First-principles data

initially bare a-Al₂O₃ after replacement of 2.7 O/nm² with Cl (2 Cl per O replaced), 1.11 nm² surface cell
functional: r2SCAN+rVV10
remark: a rebuilt layer, which a real surface needn't reach; from a provisional projection; one patch of a glass that a learned potential made
average ICOHP of the Cl-Al bonds for added Cl coordinated to 1 Al: -7.33 eV
mean chlorine–aluminum bond order (ICOBI) for added chlorine bound to 1 Al: 0.85

AlN(0001), with NH2 on three in four of the top Al atoms and NH3 on the rest, after replacing 9.0 NH2 per nm² by Cl, 1.00 nm² cell
functional: r2SCAN+rVV10
remark: from a provisional projection; the polar slab has an unscreened field
average ICOHP of the Cl-Al bonds for added Cl coordinated to 1 Al: -6.99 eV
mean chlorine–aluminum bond order (ICOBI) for added chlorine bound to 1 Al: 0.79

bare Al(110) following chlorine adsorption, 6.7 × 10¹⁴ cm⁻² Cl added, 0.90 nm² surface cell
functional: r2SCAN+rVV10
remark: from a provisional projection
average ICOHP of the Cl-Al bonds for added Cl coordinated to 2 Al: -4.03 eV
mean chlorine–aluminum bond order (ICOBI) for added chlorine bound to 2 Al: 0.50